Task: estimate the r2SCAN+U result for spinel MnIn₂O₄.
Answer: net moment 0.00 μB/atom

Task: estimate the r2SCAN+rVV10 result for rubidium ytterbium sulfide (RbYbS₂) [R3̄m].
Answer: net moment 0.00 μB/atom

Q: What does r²SCAN give for La5Ta2O12 [C2/m]?
A: The net moment is 0.00 μB/atom.

Task: estimate the r2SCAN+rVV10 result for Fe(H₂PO₂)₃ [R3̄].
Answer: net moment 0.00 μB/atom

Task: estimate the r²SCAN result for intermetallic Cr₃Pt [Pm3̄n].
Answer: net moment 0.00 μB/atom

Q: What does r²SCAN give for yttrium nitride (Y₅N) [R3̄m]?
A: The net moment is 0.10 μB/atom.

Q: What does r2SCAN+U give for Sr3NiIrO6 [R-3c]?
A: The net moment is 0.09 μB/atom.

Q: What does r2SCAN+U give for sodium manganese vanadium oxide (NaMnVO₄) [Pnma]?
A: The net moment is 0.00 μB/atom.

Task: estimate the r2SCAN+U result for cesium manganese fluoride (Cs₂MnF₅) [P4/mmm].
Answer: net moment 0.00 μB/atom

Q: What does r²SCAN give for RuP₂O₇ [P1̄]?
A: The net moment is 0.00 μB/atom.

Task: estimate the r2SCAN+U result for lanthanum magnesium molybdenum oxide (La₂MgMoO₆) [P1̄].
Answer: net moment 0.00 μB/atom

Task: estimate the r²SCAN result for Tl-1212 TlBa₂YCu₂O₇.
Answer: net moment 0.00 μB/atom

Q: What does r2SCAN+U give for NiUO4 [Imma]?
A: The net moment is 0.00 μB/atom.

Q: What does r2SCAN+U give for calcium nickel oxide (Ca₃Ni₂O₇) [Cmc2₁]?
A: The net moment is 0.00 μB/atom.

Task: estimate the r2SCAN+rVV10 result for PuSbTe [P4/nmm].
Answer: net moment 0.00 μB/atom

Q: What does r²SCAN give for gadolinium niobium oxide (GdNbO₄) [P2/c]?
A: The net moment is 0.00 μB/atom.